* monoclinic CeY2I6 (C2/m): r²SCAN+rVV10 calculated band gap with SOC 0.25 eV
* Ba2RhIr (R3m): r²SCAN+rVV10 V_zz at the Ir nucleus 19.5 ×10²¹ V/m², (V_xx − V_yy)/V_zz at the Ir site 0.00, Ir quadrupolar coupling constant C_Q (absolute value) 384 MHz, frequency of the uppermost Ir NQR line 192 MHz
* monoclinic CrMnCo4 (C2/m): r²SCAN+SOC μ_orb of Cr (spins ∥ [−0.88 0 1]) -0.001 Bohr magnetons, μ_orb of Mn (spins ∥ [−0.88 0 1]) 0.016 Bohr magnetons, m_orb(Cr) for M ∥ b -0.008 Bohr magnetons, m_orb(Mn) for M ∥ b 0.013 Bohr magnetons
* tetragonal ZnGeAs2 (P-4m2): HSE06+SOC intrinsic carrier density at 300 K 4.8e+17 per cm³, intrinsic carrier density at 600 K 4.5e+18 per cm³, intrinsic carrier density at 900 K 1.3e+19 per cm³
* SrLaZn3 (Cmcm): r²SCAN energy above the convex hull 59 meV/atom, atomization energy per atom 2.29 eV per atom, Fermi-level density of states 0.77 per eV per atom, γ_band 9.05 mJ/(mol K²), density ρ 5.43 g/cm3
* trigonal CeHgBr6 (P-31m): r²SCAN+rVV10 V_zz at the Ce nucleus -2.38 ×10²¹ V/m², V_zz at the Hg nucleus -3.90 ×10²¹ V/m², (V_xx − V_yy)/V_zz at the Hg site 0.02, Hg quadrupolar coupling constant C_Q (absolute value) 36.5 MHz, frequency of the uppermost Hg NQR line 18.3 MHz
* rhombohedral LaCo12B6 (R-3m): r²SCAN+SOC magneto-crystalline anisotropy energy density K_MCA -0.057 MJ/m³, E_MCA -0.011 meV per magnetic atom
* hexagonal TiOsP (P-62m): r²SCAN Os quadrupolar coupling constant C_Q (absolute value) 66.0 MHz, frequency of the uppermost Os NQR line 33.6 MHz
* monoclinic V2OF4 (C2/c): r²SCAN+SOC magneto-crystalline anisotropy energy density K_MCA 0.065 MJ/m³, E_MCA 0.017 meV per magnetic atom
* monoclinic KH2PO3S (Cm): r²SCAN one-dimensional rms displacement of K atoms at 298 K 0.156 Å, one-dimensional rms displacement of H atoms at 298 K 0.161 Å, one-dimensional rms displacement of P atoms at 298 K 0.108 Å, one-dimensional rms displacement of O atoms at 298 K 0.134 Å, one-dimensional rms displacement of S atoms at 298 K 0.138 Å
* La2RhIr3 (R-3m), 193Ir Mössbauer spectrum: r²SCAN quadrupolar splitting for Ir -3.88 mm/s, V_zz at the Ir nucleus -25.1 ×10²¹ V/m², (V_xx − V_yy)/V_zz at the Ir site 0.13
* orthorhombic CsCoUS3 (Cmcm): r²SCAN+rVV10 (V_xx − V_yy)/V_zz at the Cs site 0.64, (V_xx − V_yy)/V_zz at the Co site 0.05
* tetragonal Y4RuIn3 (P4/mmm): r²SCAN Fermi-level density of states 0.43 per eV per atom, γ_band 8.08 mJ/(mol K²)
* monoclinic RbCr3O8 (C2/m), 300 K: r²SCAN+U phonon frequency below which 50% of the heat is carried for a grain size of 100 nm 117 cm⁻¹, phonon frequency below which 90% of the heat is carried for a grain size of 100 nm 372 cm⁻¹
* monoclinic V2MoTe6 (C2/m): r²SCAN Curie–Weiss temperature -102 K
* orthorhombic Y2CoGa (Amm2): r²SCAN+SOC orbital moment μ_L of Co for spins parallel to the a axis 0.077 Bohr magnetons
* monoclinic V5Fe2 (C2/m): r²SCAN+SOC Fe orbital moment for magnetization along [301] 0.037 Bohr magnetons, m_orb(Fe) for M ∥ b 0.035 Bohr magnetons
* hexagonal Ti3Au2In3 (P-62m), Mössbauer signal from 197Au nuclei: r²SCAN quadrupolar splitting for Au -0.12 mm/s, V_zz at the Au nucleus -0.98 ×10²¹ V/m², (V_xx − V_yy)/V_zz at the Au site 0.90
* KIrBeH6 (P312): r²SCAN Ir quadrupolar coupling constant C_Q (absolute value) 290 MHz, frequency of the uppermost Ir NQR line 145 MHz
* hexagonal SrCuSb (P63/mmc): r²SCAN+SOC (remark: The undoped crystal's own electrons and holes change the coefficient by 10 μV/K or more up to 10¹⁹ per cm³ at 300 K, up to 10¹⁹ at 600 K and up to 10²⁰ at 900 K, and the second set's often at heavier doping and lower temperature too. Those values hang on the overlap, and on giving electrons and holes the same relaxation time. r2SCAN can close a real gap. HSE06 gives these bands a gap of 0.23 eV) S_a (undoped, 300 K) 7 μV/K
* monoclinic K3AcNp2Te6 (C2/m): r²SCAN+rVV10 energy above the convex hull 6 meV/atom
* NiPdPtCu (P4mm): r²SCAN+SOC orbital moment μ_L of Pt for spins parallel to the a axis 0.099 Bohr magnetons, orbital moment μ_L of Cu for spins parallel to the a axis -0.005 Bohr magnetons
* monoclinic V2MoO8 (C2/m): HSE06+SOC ratio of electrical conductivity to relaxation time at 600 K without doping 0.0074 ×10¹⁸ per Ω m s, ratio of electrical conductivity to relaxation time at 900 K without doping 0.16 ×10¹⁸ per Ω m s
* RbGdF4 (P4/mmm): r²SCAN+SOC magneto-crystalline anisotropy energy density K_MCA -0.16 MJ/m³, E_MCA -0.10 meV per magnetic atom